## alpha-quartz GeO2, silicon atom occupying a germanium lattice site complexed with an yttrium atom occupying a germanium lattice site, charge -1, C1 symmetry, atom: the defect's Si, with 4 O as neighbours
r²SCAN results
remark: the structure may be metastable in r2SCAN
single-atom spring constant k_max along the stiffest direction with all other atoms clamped: 54.1 eV/Å²
self-force constant along the middle principal axis with the rest of the lattice frozen: 42.7 eV/Å²
lowest eigenvalue of the single-atom Hessian (all other atoms frozen): 39.6 eV/Å²

## rock salt AlN with Mg on 18.8% of the cation sites and compensating vacancies on 6.25% of the N sites, stress-free, one quasi-random Al39Mg9N45 cell
r²SCAN results
remark: not checked against measurements
a-axis lattice parameter: 4.111 angstrom

## amorphous InGaZnO_x (In/Ga/Zn molar ratio 2/3/1), O atom (bonded to 1 In, 1 Ga and 1 Zn; 3.68 Å from the defect) at an O vacancy (charge +2; the missing O was bonded to 4 In; nearest metals In at 2.0 Å, In at 2.3 Å, In at 2.3 Å, In at 2.4 Å and Ga at 3.8 Å)
r²SCAN results
remark: such values missed their lab check; a learned potential made the glass; includes a lasting rearrangement of the glass
¹⁷O NMR quadrupolar coupling parameter C_Q: 4.44 MHz
η_Q: 0.73

## hydroxylated α-cristobalite SiO2(101) (single silanols, 4.9 OH/nm²), C atom (in C6H13O3V; bonded to 3 H and C; C-C 1.49 Å; one of 2 alike) of the adsorbed product of the step O-VO(OiPr)2* + H → O-VO(OiPr)(OCMe2)* + H2 (earlier: VO(OiPr)3 binds at O-H and loses OiPr as iPrOH), coverage 0.61 per nm²
r2SCAN+rVV10 results
remark: the product may have lower forms
distance from C to its nearest bonded H neighbour: 1.09 angstrom
longest C–H bond length: 1.10 angstrom
z coordinate relative to the highest non-hydrogen atom of the slab without adsorbate: 1.7 angstrom

## reaction Al(CH3)(Cp)* → Al(CH3)* + (Cp)* on Al/Ru-terminated RuAl(110)
harmonic transition-state theory on RPBE//rev-vdW-DF2 results
remark: an adsorbate's ring lies on the surface, and has nearly left its metal
decadic logarithm of the forward rate coefficient in s⁻¹ at 200 °C: 12.2
decadic logarithm of the forward rate coefficient in s⁻¹ at 300 °C: 12.3
decadic logarithm of the forward rate coefficient in s⁻¹ at 400 °C: 12.5

## a-In-Ga-O (cation ratio In:Ga = 1:5), O atom (neighbours Ga at 1.94 Å (which has 5 O), Ga at 1.95 Å (5 O), In at 2.19 Å (6 O), In at 2.41 Å (5 O)), defect-free, quenched sample 1, 1 eV broadening, energy scale calibrated to ZnO's measured peak
LAK with a full core hole on r2SCAN geometries results
remark: not checked against measurements; a learned potential made the glass
oxygen K-edge photoabsorption cross section at peak 1 of 3: 1.17 Mb
absolute height of the 2nd of 3 peaks in the oxygen K-edge absorption spectrum: 0.64 Mb
O K-edge NEXAFS cross section at the 3rd of 3 maxima: 0.88 Mb

## Si, substitutional gold dopant complexed with a substitutional antimony dopant, charge 0, spin 1, about C3v symmetry, nucleus: Sb with 3 Si at 2.52 to 2.53 Å and 1 Au at 2.62 Å, part of the defect, 2.62 Å from the atom with the most spin
HSE06 results
remark: the ground state is unsure
¹²¹Sb nuclear quadrupole coupling constant: 280 MHz
quadrupolar asymmetry parameter η_Q: 0.00
Voronoi atomic spin population ρ: 0.011 electrons
PAW-sphere s spin population of the atom: -0.004 electrons
site-projected net spin of p character (PAW sphere): -0.006 electrons
N_d↑ − N_d↓ in the atom's PAW sphere: 0.009 electrons

## adsorbed magnesium cluster of 2 atoms on clean InP(110), unreacted with the surface
PBEsol results
remark: the same calculation in r2SCAN+rVV10 missed its lab check; the flat form isn't level
energy of the heaped or upright form relative to the flat-lying form: 0.81 eV

## fluorinated wurtzite ZnO(10-10), with 11.9 F per nm², band of the antisymmetric Zn-F stretch of F bonded to three Zn (mixed with the skeletal bend at Zn bonded to four F and O; skeletal bend at Zn bonded to two F and two O; 10 modes per cell), 1.3 nm² cell
r2SCAN+rVV10 results
remark: less sure, as it couples to atoms that were held
portion of the band attributable to the stated motion: 45 %

## Si–N bond-breaking reaction between OH⁻ and a cluster mimicking silicon nitride (Si(OH)3-NHSiH3) under aqueous conditions, 6 further explicit waters, etchant at 1 mol/L, an alternative to the lowest path found, associative path
LC-ωPBE-D3(BJ)/SMD//B3LYP-D4 results
remark: this method missed its lab check; ωB97M-V's Si-N barriers are far below those from measured etch rates
overall free-energy barrier ΔG‡ (25 °C, largest climb from the reactants or any earlier minimum): 62.5 kJ/mol

## M-phase (P21/c) ZrO2 (111) film with 6 layers of metal ions and vacuum on both sides, bare, doped with 2 Y for Zr and 1 O vacancy per 49 Å² cell, dopants in the middle layers
r2SCAN+rVV10 results
remark: not checked against measurements
average bond-vector distortion on doping, cation layer 1 from the surface, two-face average: 0.05 angstrom
average bond-vector distortion on doping, cation layer 2 from the surface, two-face average: 0.10 angstrom
average bond-vector distortion on doping, cation layer 3 from the surface, two-face average: 0.29 angstrom

## amorphous Ga-Zn oxide (Ga:Zn = 5:1), O atom (neighbours Ga at 1.87 Å (which has 5 O), Ga at 1.90 Å (3 O), Ga at 1.91 Å (3 O); 2.25 Å from the defect) at an O vacancy with one H 2.8 Å away (charge -1; as H on metal; the missing O was bonded to 3 Ga; the metals nearest to the vacant site are Ga at 1.5 Å, Ga at 1.6 Å, Ga at 2.3 Å, Ga at 2.9 Å and Ga at 3.1 Å)
LAK on r2SCAN geometries results
remark: such values missed their lab check; a learned potential made the glass; metals trap two of the electrons
¹⁷O NMR quadrupolar coupling parameter C_Q: 3.62 MHz
η_Q: 0.12

## shorted capacitor of polar (Pca21) Hf0.5Zr0.5O2 (001) on Ti-ended TiN(111) and under Pd(111), 8 cation planes thick, ordered alloy, rock-salt TiN and fcc Pd strained to fit the film, abrupt single-domain model, polarization counted from cubic fluorite, polarized away from the top interface
r2SCAN+rVV10 results
remark: the same calculation in HSE06 missed its lab check; the top electrode is strained by up to 5.4%; the film became distorted at an interface
φ_Bn at the interface where P points from the electrode into the film: 2.12 eV
electron barrier height for polarization directed toward the interface: 0.43 eV
depth of the valence-band maximum below the electrode Fermi level (P away from the interface): 2.43 eV
hole SBH at the interface on the head side of the polarization vector: 4.11 eV

## amorphous GeSe2, reaction Se-Se + CH3OH → Se-OCH3 + H-Se of one molecule with one Se-Se bond, at one 2.38 Å bond picked for a low transition state, with the attacked Se bonded to 1 Ge and 1 Se, and the leaving Se to 1 Ge and 1 Se at an angle of 96° to the bond
PBE0-D3(BJ) on r2SCAN+rVV10 geometries results
remark: not checked against measurements; a learned potential made the glass; counted from a lower form of the glass
energy of the unreacted molecule adjacent to the bond vs. the isolated molecule and guest-free glass: -0.66 eV

## single Ir interstitial in amorphous sp² BN, charge -1, mean over cells' lowest sites
r²SCAN results
remark: this method missed its lab check; the glass is a bond-switching model
nearest-neighbour distance from Ir: 1.98 angstrom

## 4H-SiC, beryllium atom occupying a silicon lattice site complexed with interstitial oxygen, 4H polytype, charge -1, spin 1/2, on the quasi-cubic site of Si, about Cs symmetry, nucleus: C with 4 Si at 1.86 to 1.90 Å, 2.83 Å from the atom with the most spin, mean of 2 alike
r2SCAN on HSE06 geometries results
remark: in a test radical the isotropic part was over 25% off the all-electron value
¹³C isotropic hyperfine parameter a_iso: 19.3 MHz
anisotropic ¹³C HFC A_aniso (A∥ = A_iso + 2A_aniso): 3.07 MHz

## interstitial H near the HfO2/GaN(0001) interface, 1.0 Å into the amorphous HfO2 from interface 1, the Ga face, (0001), of GaN against HfO2, bonded to 1 O at charge +1, bonded to 2 Hf at charge -1
HSE06 results
remark: one site in one model
net spin magnetic moment in charge state -1: 0.00 μ_B
shortest bond length of the H atom, to Hf, charge state -1: 1.890 angstrom
IAO charge of the H atom, charge state -1: -0.24 e

## monoclinic HfO2(001) film on an amorphous SiO2 substrate, O atom (bonded to 1 Si at 1.59 Å and 1 Hf at 1.99 Å with an angle of 141°; 4.6 Å from the defect's centre; 1.3 Å into the amorphous SiO2 from the interface) at an O vacancy (charge -1; spin moment 1 μB; 0.6 Å into the amorphous SiO2 from the interface) in a stack
HSE06 ΔSCF results
remark: atoms' shifts narrowly missed their lab check; one small model of the interface; the mean of any spin-split line
O 1s chemical shift relative to the same atom in the absence of the defect: -0.36 eV

## a single Ti adatom at a B step (with a triangular microfacet) of Ti(0001)
r2SCAN+rVV10 results
remark: this method missed its lab check on metal adatoms; functionals disagree on its spin
energy change on adsorbing a free atom at the step's foot (negative if bound): -4.748 eV

## amorphous InGaZnO4 of low density (5.24 g/cm³), O atom (of those within 4 Å) whose 1s level changes most at an O vacancy holding two H (charge 0)
HSE06 ΔSCF on r2SCAN geometries results
remark: not checked against measurements; a learned potential made the glass; some sites include a lasting rearrangement of the glass
O 1s core-level shift (CLS) averaged over 9 sites and referenced to the mean O binding energy in the defect-free film: 0.11 eV
O 1s binding energy minus its mean over O atoms in the defect-free film, lowest of 9 sites: -0.93 eV
O 1s core-level binding energy shift relative to the O average in the defect-free film (maximum over 9 sites): 0.85 eV
1σ spread of the O 1s core-level binding-energy shift over 9 sites: 0.52 eV

## amorphous InGaZnO_x (In/Ga/Zn molar ratio 2/1/3), O atom (bonded to 1 In and 3 Zn; 3.95 Å from the defect) at an O vacancy holding two H (charge 0; as two H on metals; the missing O was bonded to 3 In and 1 Zn; nearest metals In at 2.0 Å, Zn at 2.3 Å, In at 2.5 Å, In at 2.5 Å and Zn at 2.6 Å)
r²SCAN results
remark: not checked against measurements; a learned potential made the glass; with the core hole its sign may differ
ΔE_B(O 1s, initial state) with respect to the pristine-film O average: 0.67 eV
initial-state ΔBE(O 1s) vs. the same atom without the defect: 0.13 eV

## the reaction 10/3 Al(CH3CH(CH2)CH3)3(g) + RuCl4(g) → RuAl2(s) + 4/3 AlCl3(g) + 10 CH3C(CH2)CH3(g) + 5 H2(g)
r2SCAN+rVV10//rev-vdW-DF2 results
remark: this method missed its lab check, putting depositions too far uphill
electronic energy of reaction: -0.51 eV
ΔG_rxn (200 °C, each gas at 1 bar): -10.21 eV
ΔG_rxn (300 °C, each gas at 1 bar): -11.93 eV
ΔG_rxn (400 °C, each gas at 1 bar): -13.65 eV

## amorphous Ta72C18N10, melt-quenched, atoms at rest
PBEsol + Kubo-Greenwood results
remark: the same calculation in r2SCAN missed its lab check on glasses; a learned potential made the glass
resistivity at 0 K: 182 μΩ-cm

## reaction Sc(N(CH3)2)3* → Sc(CH3NCH2)(N(CH3)2)2* + H* on Al/Sc-terminated Al3Sc(111) precovered with 10.3 H per nm², 2.03 nm² cell
rev-vdW-DF2 results
remark: this method missed its lab check on clean surfaces' barriers
transition-state energy referenced to the vapour-phase reactant: -1.05 eV
ΔE_TS relative to the clean surface (gas-phase reference for both): 0.96 eV